First-principles data

r2SCAN ΔSCF on r2SCAN+rVV10 geometries predicts that a C atom (bonded to H, 2 C and Co; one of 5 alike) of intact adsorbed CoCp(CO)2 on bare, unpassivated (1̄11) surface of the monoclinic polymorph of ZrO₂ (surface coverage 0.75 nm⁻²) (remark: not checked against measurements; less sure, as electrons probably drifted into a level that the hole pulls down) has a core-level C 1s binding-energy shift (relative to C bonded to H, 2 C and Co in gaseous CoCp(CO)2) of -1.32 eV and a final-state (screening) part of the C 1s shift (relative to C bonded to H, 2 C and Co in gaseous CoCp(CO)2) of -1.15 eV. PBEsol ΔSCF on r2SCAN+rVV10 geometries predicts that a C atom (in a molecule with no bond to the surface; bonded to 2 H and 2 C; one of 2 alike) of intact adsorbed 3-hexyne on amorphous HfO₂ with 6.7 OH groups/nm² (surface coverage 0.84 nm⁻²) (remark: not checked against measurements; one small patch, and a learned potential made the glass) has a core-level C 1s binding-energy shift (relative to C bonded to 2 H and 2 C in gaseous hexyne) of -1.21 eV.